amorphous MoO3 with 4.1 OH per nm² (a model of molybdenum's native oxide), reaction O-[C3H9Si]* + MoO2Cl2 → O-MoOCl2(O[C3H9Si])* at a full inhibitor layer of (dimethylamino)trimethylsilane (bound by SiMe3(NMe2) + H* → SiC3H9* + C2H7N; 2.7 per nm²), less one molecule per cell,, 1.46 nm² cell by optB88-vdW//r2SCAN+rVV10 (remark: not checked against measurements; one patch of a glass that a learned potential made) → reaction energy (from the separated reactants to the adsorbed products) -0.13 eV
amorphous Si<sub>2</sub>N<sub>2</sub>O surface model with NH<sub>2</sub>, OH and NH groups at respective areal densities of 1.7, 3.4 and 3.4 nm⁻², reaction O-H* + HfCl4 → O-HfCl3* + HCl, surface cell area 1.18 nm² by ωB97M-V//r2SCAN+rVV10 (remark: not checked against measurements; its edge-sharing tetrahedra may be unusually reactive; one patch of a glass that a learned potential made; the slab has a lower form) → reaction energy (from the separated reactants to the separated products) -0.47 eV
IrH(PF<sub>3</sub>)<sub>4</sub> on Ir(111) by optB88-vdW//rev-vdW-DF2 (remark: the same calculation in rev-vdW-DF2 missed its lab check on binding energies; some starts fell apart, so it may be short-lived) → harmonic free energy of adsorption at 10 Pa (200 °C) 0.50 eV, harmonic free energy of adsorption at 10 Pa (300 °C) 0.78 eV, harmonic free energy of adsorption at 10 Pa (400 °C) 1.06 eV
OH-terminated amorphous Al<sub>2</sub>O<sub>3</sub> (7.2 OH nm⁻²), Ru atom (bonded to 8 C) of intact adsorbed RuCpEt(CO)2, surface coverage 0.90 nm⁻² by HSE06 ΔSCF on r2SCAN+rVV10 geometries (remark: its lab check passed, but had no case like this; one small patch, and a learned potential made the glass; the surface is metastable, as it has a lower form; its calibration, in a metal, may not carry over; less sure for a transition metal in a compound) → core-level Ru 3d5/2 binding energy (from the vacuum level of the adsorbate-free surface, calibrated to one measured line) 287.18 eV
reaction of SiH(CH<sub>3</sub>)<sub>3</sub> with N<sub>2</sub>H<sub>4</sub> to form Si(CH<sub>3</sub>)<sub>3</sub>(NHNH<sub>2</sub>) and H<sub>2</sub> in the gas phase by transition-state theory with Eckart tunneling on r2SCAN-D4//ωB97X-D3(BJ) (remark: the same calculation in ωB97M-V missed its lab check on rates) → log10 of the rate constant in cm³ molecule⁻¹ s⁻¹ (100 °C, high-pressure limit) -35.2, log10 of the rate constant in cm³ molecule⁻¹ s⁻¹ (200 °C, high-pressure limit) -30.8, log10 of the rate constant in cm³ molecule⁻¹ s⁻¹ (300 °C, high-pressure limit) -27.8, log10 of the rate constant in cm³ molecule⁻¹ s⁻¹ (400 °C, high-pressure limit) -25.8
SiH<sub>4</sub> adsorbed on fluorinated bixbyite Y<sub>2</sub>O<sub>3</sub>(111) with 3.1 bridging F per nm², molecularly adsorbed at 0.52 per nm² by RPA+rSE@PBEsol//r2SCAN+rVV10 (remark: not checked against measurements) → adsorption energy (negative if bound) -0.58 eV
α-quartz SiO<sub>2</sub>(0001) with a silanol number of 9.7 OH/nm² (all geminal), etch step (*O)2SiF2 + PF5(g) → (*O)SiF3 + *OPF4 (PF5 breaking the Si-O back bond), cell area 1.44 nm² by transition-state theory on HSE06-D3(BJ)//r2SCAN+rVV10 (remark: r2SCAN+rVV10 missed its lab check on barriers) → log10 of the rate of crossing the barrier in s⁻¹ (from the gas at 1 Torr, per free site, 25 °C) -48.9, log10 of the rate of crossing the barrier in s⁻¹ (from the gas at 1 Torr, per free site, 250 °C) -28.3, log10 of the rate of crossing the barrier in s⁻¹ (from the gas at 1 Torr, per free site, 600 °C) -17.2, log10 of the rate constant of crossing the barrier in s⁻¹ (from the adsorbed state, 25 °C) -43.7, log10 of the rate constant of crossing the barrier in s⁻¹ (from the adsorbed state, 250 °C) -20.8, log10 of the rate constant of crossing the barrier in s⁻¹ (from the adsorbed state, 600 °C) -8.6
amorphous In-Ga-Zn oxide (In:Ga:Zn = 1:1:2), O atom (bonded to 2 In and 2 Zn; 3.90 Å from the defect) at an O vacancy holding two H (charge +2; as one H on metal and a hydroxyl; the missing O was bonded to 3 In and 1 Zn; nearest metals Zn at 1.9 Å, In at 2.0 Å, In at 2.3 Å, In at 2.9 Å and Zn at 3.7 Å) by r²SCAN (remark: not checked against measurements; a learned potential made the glass; without the cell's charged background, about 0.2 eV higher per unit of positive charge; with the core hole its sign may differ) → initial-state O 1s binding-energy shift (relative to its element's mean in the defect-free film) 0.50 eV, initial-state O 1s binding-energy shift (relative to the same atom without the defect) 0.07 eV
hydroxylated monoclinic HfO<sub>2</sub> (-111) facet with 2.3 terminal OH and 2.3 μ-OH groups per nm², C atom (bonded to 3 H and C; one of 2 alike) of intact adsorbed tricarbonyl(2,3-dimethylbutadiene)ruthenium, surface coverage 0.76 nm⁻² by r2SCAN+rVV10 → shortest bond length C-H 1.09 Å, longest bond length C-H 1.10 Å, bond length C-C 1.50 Å, height above the adsorbate-free surface's top heavy atom 2.1 Å
bare W(110), reaction HfCp(NMe2)3 → C11H22HfN3* + H* (by C-H scission; HfCp(NMe2)3 = (cyclopentadienyl)tris(dimethylamido)hafnium) at a full inhibitor layer of diethyl sulfide (bound by Et2S → C2H5S* + C2H5*; 2.7 per nm²), 1.48 nm² cell, gas at 10 Pa by transition-state theory on r2SCAN+rVV10 (remark: not checked against measurements; assumes that the H is carried off; the inhibitors move aside, over an unknown barrier; with estimated vibrations) → log10 of the net rate per site in s⁻¹, ignoring competing reactions (150 °C) -15.1, log10 of the net rate per site in s⁻¹, ignoring competing reactions (250 °C) -13.6, log10 of the net rate per site in s⁻¹, ignoring competing reactions (350 °C) -12.5
nitrogen-on-oxygen substitutional defect in In<sub>2</sub>O<sub>3</sub> (amorphous) by DD-PBE0 (remark: a learned potential made the glass; not checked against measurements, and a related check on crystals missed) → standard deviation over sites of the transition level (+1/-1) 0.24 eV, standard deviation over sites of the transition level above valence band (+1/-1) 0.27 eV
fcc Cu(100) with one surface Cu vacancy per cell, 102 Å² surface cell by r2SCAN + Boltzmann transport (remark: this method missed its lab check) → diffuseness 1 - p of electron scattering (share of drift momentum lost, 0 if specular) 0.173, added resistivity times thickness per surface of a thick film 1.97 μΩ cm nm, diffuse-scattering cross-section per defect 17.0 Å², rise in resistivity times thickness over the clean surface's, scaled to one defect per nm² 1.94 μΩ cm nm
decomposition of an adsorbed C6 chain to adsorbed CCCC and adsorbed C2 on Al<sub>3</sub>Sc(111) with mixed Al/Sc termination, chain-C6: a chain of bare carbon atoms by r2SCAN+rVV10//rev-vdW-DF2 (remark: not checked against measurements; the surface itself rearranges) → reaction energy (each species adsorbed separately) -0.05 eV
ZnGaInO<sub>4</sub> in P2/m, V<sub>In</sub>-Al<sub>Ga</sub> complex, Ga/Zn row ordering, q = -3, In site with 6 In–O bonds of 2.15–2.21 Å by r²SCAN (remark: such values missed their lab check, which had only other elements) → initial-state In 3d binding-energy shift from the perfect crystal (one atom 2.8 Å from the defect's centre) -1.11 eV, initial-state In 3d binding-energy shift from the perfect crystal (one atom 2.9 Å from the defect's centre) -1.24 eV, initial-state In 3d binding-energy shift from the perfect crystal (one atom 3.7 Å from the defect's centre) -1.21 eV, initial-state Zn 2p binding-energy shift from the perfect crystal (one atom 4.2 Å from the defect's centre) -0.70 eV, initial-state In 3d binding-energy shift from the perfect crystal (one atom 4.3 Å from the defect's centre) -1.06 eV, initial-state Ga 2p binding-energy shift from the perfect crystal (one atom 4.7 Å from the defect's centre) -0.69 eV
4H-SiC in P6<sub>3</sub>mc, F<sub>i</sub> center, 4H phase, in the +1 charge state by r²SCAN → Bader charge of C (one atom 1.5 Å from the defect's centre) -1.54 e, Bader charge of Si (one atom 1.7 Å from the defect's centre) 2.83 e, Bader charge of C (one atom 2.3 Å from the defect's centre) -2.73 e, Bader charge of Si (one atom 2.4 Å from the defect's centre) 2.75 e, Bader charge of Si (one atom 2.5 Å from the defect's centre) 2.75 e, Bader charge of C (one atom 2.6 Å from the defect's centre) -2.76 e
free-standing SnO<sub>2</sub> in the rutile structure (P42/mnm, (110) slab, thickness = 4 cation layers), clean film held at -2% biaxial lattice strain by r2SCAN+rVV10 (remark: not checked against measurements) → surface energy (mean of both faces, relative to the equally strained crystal) 1.50 J/m2, energy relative to the bulk rutile (P42/mnm) phase without strain 537.7 meV per cation, energy of the equally strained crystal that it was cut from relative to the bulk rutile (P42/mnm) phase without strain 53.5 meV per cation, magnitude of the difference between its faces' vacuum levels 0.01 eV